Within RPBE, the vacancy-mediated Al self-diffusion jump in Al-La compound Al2La in Fd-3m (migration path of 2.88 Å, initial-to-final site vector (0, 0.25, 0.25) in crystal coordinates) (remark: not checked against measurements) is found to have an energy barrier of 0.81 eV. Within r²SCAN+rVV10, adsorption structure of OH on bare, non-hydroxylated m-HfO2(001) (molecular adsorption, coverage 0.95 nm⁻²) (remark: not checked against measurements; the surface is metastable, as it has a lower form; a bond of the surface opens) is found to have an adsorption energy (negative if bound) of -2.79 eV. gaseous MoO2Cl2(NCMe) (NCMe: acetonitrile) was studied in PBE0-D3(BJ), where its Mo-O distance (centre to ligand) equals 1.662 Å, its Mo-Cl distance (centre to ligand) equals 2.287 Å, its Mo-N distance (centre to ligand) equals 2.466 Å, its intrinsic atomic orbital charge on the central Mo equals 1.57 e and its Bader charge on the central Mo equals 2.53 e. A vacant aluminum site in α-aluminum oxide in R-3c (lowest formation energy configuration for each q) was studied in HSEsol (remark: the supercell may bias an open shell's anisotropy; not checked against measurements), where its lowest principal value of the elastic dipole (positive if it expands the crystal) (charge -2, Fermi level at the valence band top) equals 0.3 eV, its middle principal value of the elastic dipole (positive if it expands the crystal) (charge -2, Fermi level at the valence band top) equals 10.7 eV and its highest principal value of the elastic dipole (positive if it expands the crystal) (charge -2, Fermi level at the valence band top) equals 13.1 eV.